Simulation summary

Within HSE06-D3(BJ)//r2SCAN+rVV10, the etch step (*Si)Ge(OH)3 + H2O(g) → *SiH + Ge(OH)4(g) (H2O breaking the last Ge-Si back bond; once the site has reacted with 2 H2O) on H/Si$_{0.5}$Ge$_{0.5}$(100)-(2×1) at a coverage of one H on each dimer atom (at the Ge that starts bonded to O at 1.78, O at 1.79, O at 1.80 and Si at 2.39 Å, whose 2.39 Å bond breaks, 1.22 nm² cell) (remark: not checked against measurements; one random arrangement of the alloy) is found to have an adsorption energy before reaction (negative if bound) of -0.44 eV.